Simulation summary

| Crystal | Symmetry | System | Functional | Remark | Result |
|---|---|---|---|---|---|
| amorphous InZnO_x (In/Zn = 1/3) | - | In atom (neighbours O at 2.07, 2.08, 2.17, 2.23 and 2.24 Å; nearest metal Zn at 3.08 Å; 3.94 Å from the defect) at an O vacancy (charge +2; the missing O was bonded to 3 In and 1 Zn; nearest metals In at 2.0 Å, Zn at 2.3 Å, In at 2.4 Å, In at 2.7 Å and In at 3.5 Å) | r2SCAN ΔSCF | not checked against measurements; a learned potential made the glass; includes a lasting rearrangement of the glass; without the cell's charged background, about 0.2 eV higher per unit of positive charge | In 3d core-level shift (CLS) from the mean In binding energy in the pristine film -0.03 eV |
| amorphous InGaZnO4 (cooled at 3 K/ps) | - | nearest metal to an H on metal at an O vacancy holding two H (charge 0) | LAK ΔSCF on r2SCAN geometries | not checked against measurements; a learned potential made the glass; some sites include a lasting rearrangement of the glass | average In 3d chemical shift at 7 indium sites from the mean indium binding energy in the defect-free film 0.05 eV; minimum In 3d core-level shift (CLS) across 7 In sites, referenced to the mean In binding energy in the defect-free film -0.31 eV |
| amorphous In-Ga oxide (In:Ga = 1:2) | - | In atom (with a share of the trapped electrons; neighbours O at 2.08, 2.23, 2.41 and 2.45 Å; nearest metal Ga at 2.70 Å; 1.87 Å from the defect) at an O vacancy (charge 0; the missing O was bonded to 1 In and 2 Ga; nearest metals Ga at 1.5 Å, In at 1.9 Å, Ga at 2.4 Å, In at 3.2 Å and Ga at 3.6 Å) | HSE06 ΔSCF on r2SCAN geometries | not checked against measurements; a learned potential made the glass | In 3d core-level shift (CLS) from the mean In binding energy in the pristine film -0.10 eV |
| amorphous InZnO_x (In/Zn = 5/1) | - | In atom (neighbours O at 2.09, 2.15, 2.21, 2.24, 2.26 and 2.45 Å; nearest metal In at 3.15 Å; 2.52 Å from the defect) at an O vacancy (charge +2; the missing O was bonded to 3 In; nearest metals In at 2.3 Å, In at 2.5 Å, In at 3.2 Å, In at 3.6 Å and In at 3.7 Å) | r2SCAN ΔSCF | not checked against measurements; a learned potential made the glass; includes a lasting rearrangement of the glass; without the cell's charged background, about 0.2 eV higher per unit of positive charge | In 3d core-level shift (CLS) from the mean In binding energy in the pristine film 0.29 eV |
| amorphous InGaO_x (In/Ga = 1/1) | - | In atom (with a share of the trapped electrons; neighbours O at 2.15, 2.17, 2.18 and 2.23 Å; nearest metal In at 2.96 Å; 3.28 Å from the defect) at interstitial H (charge -1; as a hydroxyl; nearest metals Ga at 2.4 Å, In at 2.5 Å, In at 2.6 Å, Ga at 3.1 Å and In at 3.2 Å) | r2SCAN ΔSCF | not checked against measurements; a learned potential made the glass; metals trap two of the electrons, and in HSE06 such forms are almost never as stable as charge +1; includes a lasting rearrangement of the glass; without the cell's charged background, about 0.2 eV higher per unit of positive charge | In 3d core-level shift (CLS) from the mean In binding energy in the pristine film 0.08 eV |
| amorphous In-Ga-Zn oxide (In:Ga:Zn = 2:1:3) | - | In atom (neighbours O at 2.09, 2.12, 2.17, 2.23, 2.26 and 2.35 Å; nearest metal In at 3.21 Å), defect-free, quenched sample 7 | HSE06 ΔSCF on r2SCAN geometries | not checked against measurements; a learned potential made the glass | In 3d core-level shift (CLS) from the mean In binding energy in the pristine film -0.29 eV |
| diamond-cubic Ge | Fd-3m | In on Ge's site next to interstitial F, at the measured lattice, charge 0, atom: In with 1 F at 2.14 Å and 3 Ge at 2.52 to 2.53 Å, part of the defect | r2SCAN ΔSCF | such values missed their lab check, which had only other elements; one k-point can split like atoms by about 0.3 eV | In 3d binding energy minus that of indium substituting for germanium in charge state -1 0.65 eV; In 3d BE shift due to initial-state effects, relative to the In-on-Ge defect at q = -1 0.45 eV; final-state relaxation contribution to the In 3d BE shift (reference: In on the Ge sublattice at charge -1) 0.20 eV |
| In2O3 with an amorphous structure | - | In atom (with a share of the trapped electrons; neighbours O at 2.11, 2.24, 2.36 and 2.37 Å; nearest metal In at 2.82 Å; 2.71 Å from the defect) at interstitial H (charge -1; as a hydroxyl; nearest metals In at 2.5 Å, In at 2.6 Å, In at 2.7 Å, In at 2.8 Å and In at 2.9 Å) | r2SCAN ΔSCF | not checked against measurements; a learned potential made the glass; it may ionize in a larger cell; metals trap two of the electrons, and in HSE06 such forms are almost never as stable as charge +1; includes a lasting rearrangement of the glass; without the cell's charged background, about 0.2 eV higher per unit of positive charge | In 3d core-level shift (CLS) from the mean In binding energy in the pristine film 0.09 eV |
| In-Ga-Zn oxide (amorphous, 2:1:2 metal atomic ratio) | - | In atom (neighbours O at 2.03, 2.06, 2.11, 2.24 and 2.46 Å; nearest metal Zn at 3.08 Å), non-defective cell, melt-quench realization 6 | HSE06 ΔSCF on r2SCAN geometries | not checked against measurements; a learned potential made the glass | In 3d core-level shift (CLS) from the mean In binding energy in the pristine film 0.23 eV |
| amorphous InGaO_x (In/Ga = 3/1) | - | In atom (with a share of the trapped electrons; neighbours O at 2.13, 2.16, 2.22 and 2.23 Å; nearest metal Ga at 2.68 Å; 1.6 Å from the defect) at an O vacancy (charge 0; the missing O was bonded to 2 In and 1 Ga; nearest metals In at 1.6 Å, Ga at 1.6 Å, In at 2.3 Å, In at 3.2 Å and Ga at 3.5 Å) | r2SCAN ΔSCF | not checked against measurements; a learned potential made the glass | In 3d core-level shift (CLS) from the mean In binding energy in the pristine film 0.16 eV |
| In-Ga-Zn oxide (amorphous, 4:1:1 metal atomic ratio) | - | In atom (with a share of the trapped electrons; neighbours O at 2.15, 2.20, 2.25 and 2.29 Å; nearest metal In at 2.90 Å; 2.04 Å from the defect) at an O vacancy holding one H (charge -1; as H on metal; the missing O was bonded to 4 In; nearest metals In at 1.6 Å, In at 2.0 Å, In at 2.3 Å, In at 2.7 Å and In at 3.8 Å) | LAK ΔSCF on r2SCAN geometries | not checked against measurements; a learned potential made the glass; it may ionize in a larger cell; metals trap two of the electrons, and in HSE06 such forms are almost never as stable as charge +1; without the cell's charged background, about 0.2 eV higher per unit of positive charge | In 3d core-level shift (CLS) from the mean In binding energy in the pristine film -0.23 eV |
| In-Ga-Zn oxide (amorphous, 10:1:1 metal atomic ratio) | - | In atom (with a share of the trapped electrons; neighbours O at 2.05, 2.23, 2.28, 2.41 and 2.53 Å; nearest metal In at 2.75 Å; 2.81 Å from the defect) at an O vacancy holding one H (charge -1; as H on metal; the missing O was bonded to 4 In; nearest metals In at 2.0 Å, In at 2.4 Å, Zn at 2.6 Å, In at 2.8 Å and In at 2.8 Å) | HSE06 ΔSCF on r2SCAN geometries | not checked against measurements; a learned potential made the glass; it may ionize in a larger cell; metals trap two of the electrons, and in HSE06 such forms are almost never as stable as charge +1; includes a lasting rearrangement of the glass; without the cell's charged background, about 0.2 eV higher per unit of positive charge | In 3d core-level shift (CLS) from the mean In binding energy in the pristine film -0.25 eV |
| amorphous InGaO_x (In/Ga = 2/1) | - | nearest metal to an H on metal at an O vacancy holding one H (charge -1; with two electrons trapped on metals) | HSE06 ΔSCF on r2SCAN geometries | not checked against measurements; a learned potential made the glass; without the cell's charged background, about 0.2 eV higher per unit of positive charge; most sites may ionize in a larger cell; some sites include a lasting rearrangement of the glass; most sites are probably less stable than at charge +1 | average In 3d chemical shift at 8 indium sites from the mean indium binding energy in the defect-free film -0.13 eV; minimum In 3d core-level shift (CLS) across 8 In sites, referenced to the mean In binding energy in the defect-free film -0.51 eV; In 3d core-level binding energy shift relative to the In average in the defect-free film (maximum over 8 sites where the atom is In) 0.60 eV |
| non-crystalline HfO2 layer over a non-crystalline InGa3Zn2O8 underlayer | - | In atom (bonded to 5 O at 2.06 to 2.32 Å and 1 N at 2.30 Å; bonded to the added N; 2.0 Å into the amorphous InGa3Zn2O8 from the interface) at an O vacancy with added N (charge +3; spin moment 2 μB; 0.1 Å into the amorphous HfO2 from the interface) in a stack | HSE06 ΔSCF | atoms' shifts narrowly missed their lab check; one small model of the interface; the mean of any spin-split line; includes a wider rearrangement of the stack; atoms move off their sites | In 3d binding energy shift relative to the average inside the defect-free amorphous InGa3Zn2O8 0.61 eV |
| In-Ga-Zn oxide (amorphous, 3:1:1 metal atomic ratio) | - | In atom (neighbours O at 2.10, 2.11, 2.12, 2.22 and 2.26 Å; nearest metal Zn at 3.04 Å), non-defective cell, melt-quench realization 7 | LAK ΔSCF on r2SCAN geometries | not checked against measurements; a learned potential made the glass | In 3d core-level shift (CLS) from the mean In binding energy in the pristine film 0.38 eV |
| In-Ga-Zn oxide (amorphous, 3:2:1 metal atomic ratio) | - | In atom (neighbours O at 2.08, 2.13, 2.22, 2.26, 2.27 and 2.58 Å; nearest metal In at 3.17 Å; 2.59 Å from the defect) at interstitial H (charge +1; as a hydroxyl; nearest metals Ga at 2.4 Å, Zn at 2.4 Å, Zn at 2.6 Å, In at 2.6 Å and In at 2.7 Å) | r2SCAN ΔSCF | not checked against measurements; a learned potential made the glass; without the cell's charged background, about 0.2 eV higher per unit of positive charge | In 3d core-level shift (CLS) from the mean In binding energy in the pristine film 0.27 eV |